Task: estimate the DFT-PBEsol result for SrTiO3 in its perovskite form (fully strained (001)-oriented film on CaRuO3, I4cm symmetry, pseudocubic axes a ≤ b) (remark: not checked against measurements; the cell is polar, so this may be a frozen ferroelectric's response; omits the quantum motion that keeps real SrTiO3 non-polar).
Answer: ionic polarization calculated from formal charges 17.0 μC/cm²

Task: estimate the PBEsol + Boltzmann transport with electron-phonon scattering result for HgHf2 (space group #139) (remark: the same calculation in r2SCAN missed its lab check on Hall coefficients for a constant mean free path; the lattice has imaginary phonons at 295 K in one or more functionals).
Answer: ordinary RH at 295 K (H ∥ a, low-field limit, negative if electron-like) 0.523 ×10⁻¹⁰ m³/C, ordinary part of the weak-field Hall coefficient at 295 K for H//c (RH < 0 if electron-like) 0.919 ×10⁻¹⁰ m³/C, directional mean of the ordinary Hall coefficient for ωcτ ≪ 1 at 295 K (RH < 0 for electrons) 0.655 ×10⁻¹⁰ m³/C and lattice-scattering-limited Hall mobility at 295 K based on averages over directions 1.1 cm²/Vs

Q: What does r²SCAN+rVV10 give for a shorted capacitor of polar (Pca21) Hf0.5Zr0.5O2 (001) between Mo(110) electrodes (8 cation planes thick, ordered alloy, bcc Mo strained to fit the film, abrupt single-domain model, polarization counted from cubic fluorite, with 1/2 O removed for each outermost cation at its top interface, polarized toward the top interface) (remark: not checked against measurements)?
A: The out-of-plane electric field in the film (negative when opposite to the polarization) is -3.5 MV/cm.

Q: What does transition-state theory on r²SCAN+rVV10 give for the reaction [C4H4N]* + Mo(CO)6 → [C4H4N]Mo(CO)5* + CO at a full inhibitor layer of pyrrole (bound by pyrrole → C4H4N* + ½ H2; 4.7 per nm²), less one molecule per cell, on clean W(110) (cell footprint 1.48 nm², gas pressure set to 10 Pa) (remark: not checked against measurements; from a constrained structure, not a true saddle; with estimated vibrations)?
A: The log10 of the forward prefactor in s⁻¹ at 250 °C, with the adsorbed state as the initial state is 13.1 and the log k (base 10, k in s⁻¹) for the surface reaction from the adsorbed state at 250 °C is -21.5.

Q: What does r²SCAN-D4//ωB97X-D3(BJ) give for the gas-phase dissociative ionization e⁻ + BH3(NHMe2) → BH2(NHMe2)⁺ + H + 2 e⁻ (remark: not checked against measurements)?
A: The thermochemical onset at 0 K is 9.59 eV.

Q: What does r²SCAN+rVV10 give for a surface Si atom (bonded to H and 2 Si, and to C of the adsorbate; 0.1 Å above the adsorbate-free surface's top heavy atom) beside reacted CF3COOH (inserted into a surface Si-Si bond) on H-covered Si(100)-p(2×1) with all dimers doubly occupied (one H per dimer Si) (coverage 0.85 × 10¹⁴ cm⁻²) (remark: other products may be lower)?
A: The length of the Si–H bond is 1.49 Å, the d_min(Si–Si) is 2.34 Å, the maximum Si–Si bond length is 2.36 Å and the bond length between surface Si and adsorbate C is 1.97 Å.

Task: estimate the r²SCAN+rVV10//rev-vdW-DF2 result for the reaction BOCH(CH2N(CH3)2)(CH3)* → dmap* + B* on Cu(111) (dmap: 1-dimethylamino-2-propoxide) (remark: the same calculation in rev-vdW-DF2 missed its lab check).
Answer: activation barrier relative to the adsorbed reactant 2.59 eV

Q: What does r²SCAN+rVV10//rev-vdW-DF2 give for the reaction SiHCl3* → SiCl3* + H* on Si-terminated CoSi2(111) precovered with 9.0 Cl per nm² (1.12 nm² cell) (remark: the same calculation in rev-vdW-DF2 missed its lab check on clean surfaces' barriers; the surface itself rearranges; the barrier may be too high, as the path starts above the reactants' lowest state; the layer rearranges into a higher form than its reference, and a lower one may exist; may include a further rebuilding of the surface)?
A: The activation barrier relative to the adsorbed reactant is 2.89 eV.

Task: estimate the LC-ωPBE-D3(BJ)/SMD//B3LYP-D4 with no outer waters result for the conversion of [Sb(OH)3] to [Sb(C5H7O2)(OH)2] in water with uptake of C5H8O2 and release of H2O (ligand, in any protonation state: acetylacetonate) (remark: not checked against measurements, and ωB97M-V/SMD's mean absolute error on binding constants is 8.1 log units).
Answer: log10(Keq) at T = 25 °C -4.7

Task: estimate the DFT (r2SCAN) result for rock salt GaN with Yb on 25% of the cation sites (stress-free, one quasi-random Ga36Yb12N48 cell) (remark: not checked against measurements).
Answer: unit-cell parameter a 4.427 Å

Q: What does PBEsol + Boltzmann transport with a constant relaxation time give for MoSi2-type AlAu2 (space group #139) (structure optimized with r2SCAN) (remark: the same calculation in r2SCAN missed its lab check on Hall coefficients for a constant mean free path; the lattice has imaginary phonons at 295 K in one or more functionals)?
A: The ordinary RH at 295 K (H ∥ a, low-field limit, negative if electron-like) is 0.631 ×10⁻¹⁰ m³/C, the ordinary part of the weak-field Hall coefficient at 295 K for H//c (RH < 0 if electron-like) is 0.331 ×10⁻¹⁰ m³/C and the directional mean of the ordinary Hall coefficient for ωcτ ≪ 1 at 295 K (RH < 0 for electrons) is 0.531 ×10⁻¹⁰ m³/C.

Task: estimate the r²SCAN+rVV10 result for wurtzite Al0.75Sc0.25N with zirconium substituted on 12.5% of cation sites and a compensating cation-vacancy concentration of 4.17% of cation sites (zero stress, one Al28Sc12Zr6N48 special quasirandom structure (SQS)) (remark: not checked against measurements).
Answer: unit-cell parameter a 3.333 Å and lattice parameter c 4.855 Å

Q: What does r²SCAN-D4//ωB97X-D3(BJ) give for the gas-phase oxidative addition RhCp + CH3CH2I → Rh(C2H5)CpI (remark: the same calculation in ωB97M-V missed its lab check on activation energies; backside and radical paths weren't searched)?
A: The enthalpy of activation at 298 K (triplet pathway, from separated reactants) is -90.9 kJ/mol.

Q: What does DFT (r2SCAN) give for an In atom (neighbours O at 2.04, 2.05, 2.09, 2.13 and 2.21 Å; nearest metal Ga at 2.99 Å; 3.76 Å from the defect) at an O vacancy (charge +2; the missing O was bonded to 4 In; nearest metals In at 2.2 Å, In at 2.2 Å, In at 2.7 Å, In at 3.4 Å and In at 3.7 Å) in amorphous oxide with a metal composition of In:Ga:Zn = 4:1:1 (remark: such values missed their lab check, which had only other elements; a learned potential made the glass; includes a lasting rearrangement of the glass)?
A: The C_Q(¹¹⁵In) is 93 MHz and the EFG asymmetry parameter η is 0.31.

Task: estimate the DFT (r2SCAN) result for a Zn atom (bonded to 4 O; 2.94 Å from the defect) at interstitial H (charge -1; as H on metal; nearest metals Zn at 1.6 Å, Zn at 1.7 Å, Zn at 2.9 Å, In at 2.9 Å and Ga at 3.0 Å) in amorphous oxide with a metal composition of In:Ga:Zn = 5:1:3 (remark: not checked against measurements; a learned potential made the glass; usually not the lowest form at this charge; without the cell's charged background, about 0.2 eV higher per unit of positive charge; with the core hole its sign may differ).
Answer: initial-state Zn 1s core-level binding energy shift relative to the Zn average in the defect-free film -0.38 eV and initial-state zinc 1s core-electron binding energy minus that of the same atom without the defect 0.02 eV

Q: What does HSE06-D3(BJ) on r²SCAN+rVV10 geometries give for an antiparallel-stacked HfSe2 bilayer (interlayer sliding, AbC AcB → AbC BaC) (8 GPa out-of-plane compression, bottom-to-top site notation, anions capitalized) (remark: not checked against measurements)?
A: The change in the electrostatic potential step (top vacuum minus bottom vacuum) is -137.5 mV and the reversible 2D polarisation P⊥ (half the absolute change in perpendicular dipole moment per unit area) is 0.609 pC/m.

Q: What does DFT-PBEsol give for the band of the C-H stretch of CH2 bonded to C and N (the 3rd highest in wavenumber of 3 such; 4 modes per cell) at the reacting site after the step N-H* + Hf(NEtMe)4 → N-Hf(NEtMe)3* + HNEtMe on AlN(10-10) slab with a single H adsorbed on every top-layer N and a single NH2 on every top-layer Al (lateral cell size 0.9 nm²) (remark: not checked against measurements; the product may have lower forms)?
A: The IR intensity per cell from the dynamic dipole normal to the surface is 69 km/mol.

Q: What does DFT (r2SCAN) give for an O atom (bonded to 1 Ga and 3 Zn; to 2 Ga and 2 Zn without the defect; 1.98 Å from the defect) at interstitial H (charge +1; as a hydroxyl; nearest metals Zn at 2.3 Å, Zn at 2.4 Å, Ga at 2.5 Å, In at 2.9 Å and In at 2.9 Å) in amorphous oxide with a metal composition of In:Ga:Zn = 2:1:3 (remark: such values missed their lab check; a learned potential made the glass)?
A: The oxygen-17 quadrupolar coupling C_Q is -4.36 MHz and the EFG asymmetry parameter η is 0.50.

Q: What does ωB97M-V//r²SCAN+rVV10 give for the reaction Hf(CH3)3* + F* + CH4(g) → Hf(CH3)4* + HF(g) at a top Hf atom (originally bonded to 6 F) on glassy HfF4 (lateral cell area of 1.39 nm²) (remark: not checked against measurements; one site of one small amorphous model)?
A: The ligand-uptake reaction energy is 3.14 eV.

Q: What does RPBE on rescaled r²SCAN geometries give for an isolated [110] nanowire with a diameter of 0.78 nm, made of NbP (space group #109) (14 atoms/cell, cell formula Nb7P7)?
A: The N(EF) is 0.502 states/(eV atom).

Task: estimate the HSE06 + transition-state theory with r²SCAN prefactors result for O vacancy in a-InGaZnO4 (168-atom supercell, sample 8) (remark: a learned potential made the glass; not checked against measurements; corrected for the glass's own relaxation; a lower path may be missing).
Answer: log10(D [cm²/s]) (q = +2, T = 100 °C) -20.2, log10(D [cm²/s]) (q = +2, T = 200 °C) -16.2, log10(D [cm²/s]) (q = +2, T = 300 °C) -13.6 and log10(D [cm²/s]) (q = +2, T = 400 °C) -11.8

Q: What does r²SCAN with semicore states give for an O atom (bonded to 2 In and 2 Ga at 1.87 to 2.25 Å) in amorphous indium-gallium oxide (1:5 In:Ga) (defect-free, melt-quenched sample 2) (remark: such values missed their lab check; a learned potential made the glass)?
A: The oxygen-17 quadrupolar coupling C_Q is -3.38 MHz.

Q: What does hybrid DFT (HSE06) give for Al on Si's site next to N on O's site in alpha-quartz SiO2 (space group P3221) (charge +1, spin 1/2, about C1 symmetry, nucleus: N with 1 O at 1.34 Å, 1 Si at 1.82 Å and 1 Al at 1.92 Å, part of the defect and with the most spin) (remark: the sign means little, as η is near 1)?
A: The e²Qq/h (¹⁴N) is -5.26 MHz and the EFG asymmetry parameter η is 0.96.

Task: estimate the DFT (r2SCAN) result for an In atom (bonded to 5 O at 2.13 to 2.18 Å) in amorphous oxide with a metal composition of In:Ga:Zn = 2:3:1 (defect-free, melt-quenched sample 1) (remark: such values missed their lab check, which had only other elements; a learned potential made the glass).
Answer: C_Q(¹¹⁵In) -152 MHz and EFG asymmetry parameter η 0.64